Simulation summary

According to r²SCAN ΔSCF on r²SCAN+rVV10 geometries, a surface Hf atom (bonded to 6 O, and to N of the adsorbate; 1.8 Å below the adsorbate-free surface's top heavy atom; one of 2 alike) beside the adsorbed product of the step O-Zr(NMe2)3* + H2O → O-Zr(NMe2)2(OH)* + HNMe2 (earlier: Zr(NMe2)4 binds at O-H and loses NMe2 as HNMe2) on hydroxylated m-HfO₂(-111) with terminal and bridging OH coverages of 2.3 and 2.3 nm⁻² (adsorption density 0.76 nm⁻²) (remark: its lab check passed, but had no case like this; its calibration, in a metal, may not carry over; the product may have lower forms; less sure for a transition metal in a compound) has a core-level Hf 4f7/2 binding energy (from the vacuum level of the adsorbate-free surface, calibrated to one measured line) of 21.33 eV.